r2SCAN meta-GGA run on Co_Al at the (211) twin boundary in θ-CuAl2, solute concentration at the boundary of 1 atom/0.74 nm² (remark: not checked against measurements) finished: lowest segregation energy, referenced to a substitutional site in bulk CuAl2 (negative values favour segregation) = -0.75 eV